First-principles data

Cu₄Ba₃Sb₄ (C2/m) was studied in anisotropic Eliashberg theory in r2SCAN, where its superconducting transition temperature from anisotropic Eliashberg theory with the r2SCAN functional equals 0.3 K.
LiGe₃SbTe₅ (R3m) was studied in r2SCAN+rVV10, where its lattice contribution to the thermal conductivity along a at room temperature (Boltzmann transport, r2SCAN functional) equals 1.26 W/mK, its phonon thermal conductivity along b at room temperature from r²SCAN Boltzmann transport calculations equals 1.26 W/mK, its κL along c at room temperature (r2SCAN-BTE) equals 0.48 W/mK, its Λ50 at room temperature (phonon BTE, r2SCAN) equals 6.8 nm, its isotope-pure κph at room temperature, averaged over directions (BTE, r2SCAN) equals 1.01 W/mK and its r2SCAN BTE 4ph share of heat-carrying phonon scattering at room temperature equals 15.0 %.
Within r2SCAN meta-GGA, ZrTe₂ (P3̄m1) is found to have a net transport spin polarization along the majority-spin direction of 0.00 %, a minimum plasma energy ħω_p over all directions of 1.71 eV, a plasma frequency maximized over polarization directions of 2.92 eV, a product of bulk resistivity and electron mean free path of 41.1 10⁻¹⁶ Ω m², a ρλ along the best axis of 32.8 10⁻¹⁶ Ω m² and a product of bulk resistivity and mean free path along the least favourable axis of 83.7 10⁻¹⁶ Ω m².
InSbSe (Pm) was studied in r2SCAN+rVV10, where its κL along the highest-κ direction at room temperature (r2SCAN, BTE) equals 7.03 W/mK.
Ti₂Zr₃Pb₅O₁₅ (Cm) was studied in HSE06 with spin-orbit coupling where it matters, averaged at 300 K, where its direction-averaged hole mass from HSE06 equals 0.75 m_e.
Within Boltzmann equation in the hybrid HSE06, CaV3O7 (Pnma) (temperature: 300) is found to have a HSE06 mean relative line width of the phonon modes at room temperature from the Peierls-Boltzmann equation of 1.53 % and a coherence fraction κC/κL at room temperature (HSE06, BTE) of 9.28 %.
Within r2SCAN meta-GGA, AlNb₈C₄ (C2/m) is found to have an unscreened plasma frequency ωp from the r²SCAN functional of 2.77 eV, a ρ(300 K) for 8 nm × 8 nm wire from r2SCAN of 66.4 micro-ohm cm, a phonon contribution to the resistivity at 77 K (Ziman formula, r2SCAN meta-GGA) of 9.66 micro-ohm cm, a Drude mean free time of electrons at room temperature from the r2SCAN functional of 7.8 fs, a phonon-limited (1/ρ)(dρ/dT) at room temperature from r2SCAN of 0.397 % per K and a resistivity anisotropy ρ_max/ρ_min of 2.43.
Within Boltzmann equation in r2SCAN, Li2ZnGeO4 (Pc) is found to have a fractional contribution of intermode tunnelling to κph at room temperature from the phonon Boltzmann equation in r2SCAN of 1.68 %, an anisotropy factor κ_lat(max)/κ_lat(min) at room temperature from the BTE with the r2SCAN meta-GGA of 1.23, a smallest principal value of the lattice thermal conductivity tensor at room temperature from the Boltzmann transport equation with r²SCAN of 12.38 W/mK, an average frequency-normalised phonon linewidth at room temperature (Boltzmann transport, r2SCAN) of 1.09 % and a directionally averaged lattice contribution to the thermal conductivity at room temperature (DFT, r2SCAN) of 13.6 W/mK.